{"formula": "tetragonal SnTiSr₂O₆", "sg": "I4/m, #87", "xc": "optB88-vdW", "remark": "doubtful", "hole conductivity effective mass (directional harmonic mean) [mₑ]": 1.874}